1. S-for-Si substitution at the (110) twin interface in MnP-type NiSi, on the Si site under the strongest compression, 1 solute/0.68 nm²: r²SCAN (remark: not checked against measurements) segregation energy from a substitutional site in bulk NiSi (negative if bound) 0.19 eV